Task: estimate the DFT (PBE) result for InGaZnO₄ (indium gallium zinc oxide) (space group R3m) ((0001) in-plane biaxial strain of -1%).
Answer: out-of-plane strain ε⊥ for the (0001) orientation 0.929 %